First-principles data

## Mg4Si3GeN8 [No. 1]
r²SCAN results
minimum optical phonon frequency ω_min at the Γ point (imaginary modes negative): 197.6 cm^-1
average electronic part of the relative permittivity: 4.207
directionally averaged long-wavelength refractive index: 2.051

## CdIn2GeSbAs3 [No. 8]
r²SCAN results
volume: 28.4 Å³ per atom

## ZrIr2Pd [No. 123]
PET-OMat-S (machine-learned potential) results
C44: 157.7 GPa
Poisson's ratio from the Hill-averaged bulk and shear moduli: 0.260
longitudinal sound velocity v_l (polycrystalline): 5.069 km/s
S-wave velocity of the polycrystalline material: 2.888 km/s
Debye temperature from elastic constants: 380.1 K

## TiPt2Se6 [No. 164]
r2SCAN+D3(BJ) results
remark: without LO-TO splitting
top zone-centre optical mode: 293 cm^-1